Simulation summary

Crystal & Symmetry & Case & Functional & Result \\
\hline
Ag$_{2}$HgSnS$_{4}$ & I$\bar{4}$2m & Mössbauer hyperfine parameters of 119Sn & r2SCAN+rVV10 & isomer shift against CaSnO3 or SnO2 (Sn) 1.44 mm/s; quadrupole splitting (Sn) 0.02 mm/s; field gradient Vzz (Sn) -0.27 ×10²¹ V/m²; field gradient's asymmetry (Sn) 0.00 \\
C$_{4}$H$_{10}$SeSn & P2$_{1}$/c & - & HSE06 & calculated least direct gap 4.11 eV; calculated band gap with spin-orbit coupling 4.11 eV; calculated least direct gap with spin-orbit coupling 4.12 eV \\
Tl2AgPbBr5 & Cmc21 & - & r2SCAN+rVV10 & electrons per atom (filled shells, Tl 6s) 2.0; band centre from the valence band top (filled shells, Tl 6s) -3.61 eV; electrons per atom (filled shells, Tl 6p) 0.8; electrons per atom (filled shells, Ag 4d) 9.9; band centre from the valence band top (filled shells, Ag 4d) -2.05 eV; electrons per atom (filled shells, Pb 6s) 2.0 \\
LiInTeS$_{4}$ & Imma & - & r2SCAN & energy above hull 50 meV/atom; cohesive energy 3.18 eV/atom; density 3.90 g/cm³; formation energy with spin-orbit coupling -0.592 eV/atom \\
CsRb4CuSb2 & R-3m & - & r2SCAN+rVV10 & energy above hull 5 meV/atom; cohesive energy 2.21 eV/atom; density 4.11 g/cm³; formation energy with spin-orbit coupling -0.484 eV/atom \\
CoGe$_{4}$ & I4/mmm & - & r2SCAN & wavelength (dip in reflectance) 630 nm; reflectance (dip in reflectance) 51 % \\
Mg$_{5}$Pd$_{2}$In$_{5}$ & C2/m & - & r2SCAN & formation energy -0.3 eV/atom \\
Ba$_{2}$IrGa & R3m & - & r2SCAN+rVV10 & states at the Fermi level 0.92 per eV per atom \\
Ac$_{3}$SiSe$_{2}$ & Immm & - & r2SCAN+rVV10 & interband ε2 (3 eV) 5.5; interband ε2 (5 eV) 7.2 \\
Mg$_{8}$Pd$_{2}$Sn$_{3}$ & Cmmm & - & r2SCAN & states at the Fermi level 0.29 per eV per atom \\
SrCu3Ge & P4/nmm & - & r2SCAN & mean Bader charge (Sr) 1.37 e; mean Bader charge (Cu) -0.26 e; mean Bader charge (Ge) -0.58 e \\
Sc3PTe2 & C2/m & - & r2SCAN & electrons per atom (filled shells, Sc 3d) 1.9; band centre from the Fermi level (filled shells, Sc 3d) -2.80 eV; electrons per atom (filled shells, P 3p) 4.1; band centre from the Fermi level (filled shells, P 3p) -3.62 eV; electrons per atom (filled shells, Te 5s) 1.7; band centre from the Fermi level (filled shells, Te 5s) -12.42 eV \\